Within PBEsol, K2TaNbO6 (space group Pmm2) is found to have a theoretical bandgap of 1.7 eV. Measurements on KTa0.5Nb0.5O3 (alloy) find a band gap of 3.6 eV.

NbTaP2 (space group No. 7) (-1.5% biaxial strain in the (001) plane) was studied in AM05, where its theoretical bandgap equals 0.0 eV.

GaIn2Sc2N5 (space group No. 160) (+0.75% biaxial strain in the (0001) plane) was studied in TPSS, where its theoretical bandgap equals 1.9 eV.

Within HSE06@PBE, TlGeI3 (space group No. 160) (+1.6% uniaxial strain along [0001], other dimensions held) is found to have a theoretical bandgap of 1.4 eV.

Within PBEsol, ZrHfSi2O8 (space group No. 119) (+2.4% uniaxial strain along [100], other dimensions held) is found to have a theoretical bandgap of 4.5 eV.

aluminium antimonide was studied in GW (G0W0 from PBE), where its theoretical bandgap equals 1.7 eV. Experiment gives it a band gap of 1.6 eV (sphalerite, 298 K).

Within LDA, SnPtTe4 (space group P2/m) (-1% biaxial strain in the (010) plane) is found to have a theoretical bandgap of 0.0 eV.

AlGa5P6 (space group No. 156) (+1% uniaxial strain along [1-100]) was studied in PBE, where its theoretical bandgap equals 1.3 eV.